Simulation summary

a dielectric-dependent hybrid + spin-orbit coupling gives the Ba₀.₅Pb₀.₅TiO₃/LaScO₃ heterojunction, pseudomorphic on Ba₀.₅Pb₀.₅TiO₃(001) (remark: this method failed a lab check: barrier for electrons) a ΔE_c (second layer relative to the first layer) of 2.873 eV. HSE06 + spin-orbit coupling gives the InAs₀.₃₁₂₅P₀.₆₈₇₅/InAs₀.₅P₀.₅ heterojunction, pseudomorphic on GaAs₀.₂₅Sb₀.₇₅(001) a ΔE_c (second layer relative to the first layer) of -0.080 eV, a ΔE_v (first layer relative to the second layer) of -0.056 eV, a computed energy gap of the first layer of 0.937 eV and a computed energy gap of the second layer of 0.801 eV. HSE06 + spin-orbit coupling predicts that the AlP₀.₅₆₂₅Sb₀.₄₃₇₅/CdS heterojunction, pseudomorphic on InP(110) (remark: this method failed a lab check: barrier for electrons) has a ΔE_c (second layer relative to the first layer) of -0.777 eV. HSE06 + spin-orbit coupling predicts that the Hg₀.₅Mg₀.₅S/Hg₀.₁₂₅Zn₀.₈₇₅Se heterojunction, pseudomorphic on InP(001) has a ΔE_c (second layer relative to the first layer) of 0.377 eV, a ΔE_v (first layer relative to the second layer) of -0.683 eV, a computed energy gap of the first layer of 1.959 eV and a computed energy gap of the second layer of 1.653 eV. a dielectric-dependent hybrid + spin-orbit coupling gives the Ba₀.₅Ca₀.₅Zr₀.₂₅Sn₀.₇₅O₃/PbZr₀.₅Ti₀.₅O₃ heterojunction, pseudomorphic on PbZr₀.₅Ti₀.₅O₃(001) (remark: this method failed a lab check: barrier for electrons) a ΔE_c (second layer relative to the first layer) of -0.468 eV. HSE06 + spin-orbit coupling predicts that the Mg₀.₃₁₂₅Zn₀.₆₈₇₅O/Mg₀.₀₆₂₅Zn₀.₉₃₇₅O heterojunction, pseudomorphic on ZnO(0001) has a ΔE_c (second layer relative to the first layer) of -0.348 eV, a computed energy gap of the first layer of 3.149 eV and a computed energy gap of the second layer of 2.606 eV. a dielectric-dependent hybrid + spin-orbit coupling gives the La₀.₅Bi₀.₅ScO₃/SrTiO₃ heterojunction, pseudomorphic on AgTaO₃(001) (remark: this method failed a lab check: barrier for electrons) a ΔE_c (second layer relative to the first layer) of -1.014 eV. HSE06 + spin-orbit coupling predicts that the In₀.₆₂₅Al₀.₃₇₅As₀.₂₅P₀.₇₅/InP heterojunction, pseudomorphic on InP(110) has a ΔE_c (second layer relative to the first layer) of -0.275 eV, a ΔE_v (first layer relative to the second layer) of 0.026 eV, a computed energy gap of the first layer of 1.634 eV and a computed energy gap of the second layer of 1.384 eV.